DFT results

compound & system & method & result \\
\hline
AlN & Mg$_{Al}$-Zn$_{Al}$, charge -1, spin 1/2, about Cs symmetry, nucleus: Al with 4 N at 1.86 to 1.90 Å, 1.86 Å from the atom with the most spin, mean of 2 alike & DFT-HSE06 & ²⁷Al quadrupolar coupling constant 3.19 MHz; nuclear quadrupole coupling asymmetry η 0.59; net spin within the atom's Voronoi cell -0.002 electrons; l = 0 projected spin population in the atom's PAW sphere -0.003 electrons; p contribution to the site's PAW-sphere spin magnetisation -0.005 electrons; d-orbital spin population in the atom's PAW sphere 0.003 electrons \\
α-Al$_2$O$_3$ & Cl$_{O}$-Hf$_{Al}$, charge +1, spin 1/2, about C1 symmetry, nucleus: Al with 6 O at 1.81 to 1.99 Å, 3.19 Å from the atom with the most spin & r²SCAN on HSE06 geometries & ²⁷Al quadrupolar coupling constant -3.70 MHz; net spin within the atom's Voronoi cell 0.005 electrons \\